First-principles data

formula  space group  system  theory  remark  result
CdHgTeSe  #8  -  PBEsol  -  shear modulus (Hill average) 14.23 GPa; Young's modulus (Hill average) 38.70 GPa; Poisson's ratio (Hill average) 0.360; longitudinal speed of sound in a polycrystal 3.072 km/s; transverse speed of sound in a polycrystal 1.436 km/s; elastic Debye temperature 152.8 K
Al<sub>5</sub>AsSb<sub>4</sub>  #44  -  r²SCAN  without LO-TO splitting  highest zone-center phonon 340 cm⁻¹
Lu<sub>3</sub>Se<sub>2</sub>SF<sub>3</sub>  #155  -  PBEsol  -  static dielectric constant 19.2
Hf<sub>2</sub>Nb<sub>2</sub>CN<sub>3</sub>  #47  -  r²SCAN  -  volume 11.3 Å³ per atom
PdPbBr<sub>6</sub>  #166  -  HSE06  -  calculated band gap 0.92 eV
Sr<sub>2</sub>ZnPbS<sub>4</sub>  #10  -  mBEEF  -  hole mass (harmonic mean over directions) 0.686 m_e
Si<sub>4</sub>C<sub>3</sub>Ge  #121  ε_[001] = +1.6%, uniaxial  LDA  -  calculated band gap 0.00 eV
Si<sub>2</sub>CSn  #42  (010) biaxial strain, ε<sub>∥</sub> = +3%, ε<sub>⊥</sub> = 0  r²SCAN  -  energy relative to the unstrained cell 24.76 meV/atom; mean in-plane stress, positive in tension 6.597 GPa